crystal  space group  case  functional  remark  ionisation energy [eV]
HfTeHI  R3m  2D form, layer count 2  LDA  doubtful  3.13
Cs2Cd2SPo2 (010) surface  C2/m  9.4 Å thick film  HISS  -  5.24
Cs5H4Br (010) surface  C2/m  9.1 Å thick film  r2SCAN  -  3.34
Na4HgP2 (11-20) surface  R-3m  5.0 Å thick film  HSE06@PBE  -  3.34
Sr2VN3  C2/c  (001) surface, 12.2 Å film  HSE06  -  4.39
Rb2ZnAsH (010) surface  P2_1/m  8.4 Å thick film  r2SCAN  -  2.45
ScNbCo2Sb2 (110) surface  Pmn2_1  11.3 Å thick film  HSE06  -  4.18
HgZn3S4 (11-20) surface  P3m1  3.9 Å thick film  r2SCAN  -  6.26
InGaAl2P4 (100) surface  I-42m  11.1 Å thick film  optB88-vdW  -  5.56
Sr2ScSbO6  -  (010)-oriented film, with a thickness of about 11 Å  r2SCAN  -  6.31
SrIrCoO6 (11-20) surface  P312  7.6 Å thick film  PBEsol  doubtful  5.71
In3Al2P4Sb  R3m  (11-20) surface, 6.2 Å film  PBEsol  -  5.16